Calculated properties

## SSb2Te2 (R3m), free-standing 2D crystal, 1L nanosheet
LDA results
remark: doubtful
electron affinity (EA): 5.14 eV

## In6SbAs2P3 (P31m), Pb substituting for In (next to 1 As and 3 P), 16.7% Pb
LDA results
remark: doubtful
net magnetic moment of the simulation cell (spin only): 0.007 μB
maximum local spin moment: 0.001 μB

## HfZrO4 (HZO) (I41/a), neutral V_O, supercell size: 24 atoms, reference: pure elements
revPBE results
formation energy: 5.90 eV

## t-zirconia, neutral V_O, 48-atom supercell
PBEsol results
largest host-atom relaxation distance: 0.146 Å

## IrCu (P-6m2)
PBEsol results
V/N: 13.0 Å³ per atom

## orthorhombic cadmium stannate (010), 10.0 Å thin film
CHGNet 0.3.0+D3(BJ) (machine-learned potential) results
surface energy: 0.95 J/m2

## TaW, (010) film, about 9 Å thick ({110} on the underlying cubic axes), with Nb for the outermost Ta
PBEsol results
workfunction: 4.74 eV

## AgCu3O2 (R-3m), Hg substituting for Ag, 1 in 4
PBE results
computed largest E_g near the Fermi energy: 0.478 eV
computed E_gap (HOMO-LUMO): 0.000 eV

## ZrTiSi4 (P21/m), (010) surface, 7.3 Å film
r²SCAN+rVV10 results
electronic density of states near the Fermi level (within about 0.2 eV): 0.420 states/eV per atom

## CGe3Si4 (P-43m), neutral C_Si, supercell size: 32 atoms, reference: pure elements
PW91 results
remark: doubtful: it includes the strain energy of another functional's geometry
formation energy: 2.40 eV

## β-titanium tribromide
PBE+D3(BJ) results
electronic density of states near the Fermi level (within about 0.4 eV): 0.546 states/eV per atom
degree of spin polarisation around E_F: 29.85 %
maximum local spin moment: 0.135 μB

## ferroelectric LiTaO3 (R3c)
HSE06 results
computed direct band gap: 5.392 eV
lab value: smallest direct gap = 4.9 eV (298 K)

## In4S2SeTe (Pm), free-standing 2D crystal, 1L nanosheet
LDA results
remark: doubtful
electron affinity (EA): 4.95 eV

## Li2O2Pd (010) (Immm), 5.7 Å thin film
SevenNet-l3i5 (machine-learned potential) results
surface energy: 0.58 J/m2

## Sc2In2AlN5 (C2/m)
PET-OMat-S (machine-learned potential) results
B_0: 177 GPa

## Bi4S3Sb2Te6, free-standing 2D crystal
PBEsol results
formation energy per atom: -0.18 eV/atom

## GePdTi (10-10) (P-62m), 9.5 Å thin film
PBEsol results
electronic density of states near the Fermi level (within about 0.2 eV): 0.896 states/eV per atom

## w-BN (P63mc), (10-10) surface, 6.6 Å film
optB88-vdW results
electron affinity (EA): 1.66 eV
lab value: BN (cubic, F-43m): electron affinity = -0.3 eV

## 4H-silver (0001), 16.3 Å thin film
PBEsol results
remark: doubtful: the k-mesh, or the interpolation on it, may be too coarse
workfunction: 4.67 eV
lab value: Ag (Fm-3m): work function = 4.74 eV

## F2NaRb (R-3m), neutral Na_i, 28-atom supercell
r2SCAN results
largest host-atom relaxation distance: 0.486 Å

## STeZn2 (R3m)
PET-OMAD-S (machine-learned potential) results
V/N: 23.5 Å³ per atom

## GeO8SiSn2 (C2/m)
HSE06@PBE results
computed largest E_g near the Fermi energy: 2.896 eV
computed E_gap (HOMO-LUMO): 2.896 eV

## body-centered cubic tungsten (110), 11.3 Å thin film
revPBE results
remark: doubtful: it includes the strain energy of another functional's geometry
surface energy: 3.13 J/m2
lab value: W (Im-3m): mean surface energy = 2.9 J/m² (crystal-vapor)

## SnSiO4 (Cmmm), neutral Si vacancy, 24-atom cell
PBE results
average outward breathing displacement of the defect's nearest neighbours: 0.224 Å
largest host-atom relaxation distance: 0.384 Å